Simulation summary

Crystal, Symmetry, Method, Result
Sc2TiRh3, P4/mmm, r2SCAN, absolute value of eQV_zz/h at the titanium nucleus 1.37 MHz; highest nuclear quadrupole resonance frequency of titanium 0.293 MHz
tetragonal Ba1 Ca4 Sr8, "I4/m, No. 87", r2SCAN, absolute value of eQV_zz/h at the calcium nucleus 0.381 MHz; highest nuclear quadrupole resonance frequency of calcium 0.082 MHz